## tetragonal CuNi₃Y₂Ge₄ (space group No. 115)
DFT (r2SCAN) results
mean Bader charge (Y): 1.74 e
mean Bader charge (Ni): -0.55 e
mean Bader charge (Cu): -0.23 e
mean Bader charge (Ge): -0.40 e

## rhombohedral IrPbLi₂O₆ (space group No. 146)
hybrid DFT (HSE06) results
calculated least direct gap: 1.39 eV

## orthorhombic TaRbB₂O₆ (space group No. 31)
r2SCAN with spin–orbit coupling results
valence spin splitting: 0.00 meV
valence spin splitting coefficient α: 0.07 eV Å
conduction spin splitting: 40 meV
conduction spin splitting coefficient α: 0.29 eV Å

## hexagonal SnAgZr (space group No. 186)
DFT (r2SCAN) results
interband ε2 (3 eV): 15
interband ε2 (5 eV): 11

## triclinic C₁₇H₁₆ClNO₂ (space group No. 2)
DFT (r2SCAN) results
r2SCAN gap without the coupling: 2.80 eV

## Pb4ZrSb3O13 (space group R3m)
DFT (r2SCAN) results
calculated band gap: 0.00 eV

## tetragonal Mn₃NbTa₂ (space group No. 123)
DFT (r2SCAN) results
absorption of a small sphere in water (400 to 700 nm): 6.8 μm²/μm³
absorption of a small sphere in water (700 to 1350 nm): 2.0 μm²/μm³

## monoclinic GaKRb₂Br₄ (space group No. 10)
r2SCAN+rVV10 results
quadrupole coupling size (Ga): 1.43 MHz
highest NQR line (Ga): 0.730 MHz

## La8IrSn2 (space group C2/m)
DFT (r2SCAN) results
resistivity times mean free path along worst axis: 33.4 ×10⁻¹⁶ Ω m²
spin polarisation of current: 3 %

## monoclinic Zn₂Mg₃Y₂ (space group No. 12)
DFT (r2SCAN) results
volume: 23.1 Å³/atom

## orthorhombic PtNb₂Ti (space group No. 40)
DFT (r2SCAN) results
elastic constant (C44): 137 GPa
elastic constant (C55): 81.8 GPa
elastic constant (C66): 81.3 GPa

## tetragonal RuMgLa₂Sr (space group No. 123)
DFT (r2SCAN) results
absorption of a small sphere in water (400 to 700 nm): 26 μm²/μm³
absorption of a small sphere in water (700 to 1350 nm): 5.9 μm²/μm³